First-principles data

Ta2NiSi2 [C2/m] by r²SCAN => ε1 at 633 nm 4.6, absorptive part ε2 of the complex permittivity for 633 nm light 20
Rh₂AgB [R-3m] by r²SCAN => ε1 at 633 nm -5.7, absorptive part ε2 of the complex permittivity for 633 nm light 14